Simulation summary

According to r2SCAN+U, rhombohedral CuBe3AlO5 (space group #160) has an enthalpy of formation of -2.78 eV per atom.